crystal & space group & case & method & remark & energy relative to the ordered Pmc21 structure [meV atom⁻¹] \\
\hline
Zr$_{2}$TeSe & P2$_{1}$/m, monoclinic & - & N12 & doubtful: it includes the strain energy of another functional's geometry & -39.48 \\
MgCdTe$_{2}$ & Cm, monoclinic & Cm atomic arrangement with 54% mixed pairs & MN15 & doubtful: it includes the strain energy of another functional's geometry & -0.144 \\
MgCdS$_{2}$ & Pmn2$_{1}$, orthorhombic & - & DFT (PBEsol) & - & 0.712 \\